DFT results

Compound & Space group & Theory & Minimum first-shell distance around Co [Å] & d_max from Co to its first coordination shell [Å] \\
\hline
monoclinic Co2 Ni1 Ru2 & #10 & r2SCAN meta-GGA & 2.437 & 2.638 \\
monoclinic Co2 Fe1 & #15 & DFT (PBEsol) & 2.441 & 2.502 \\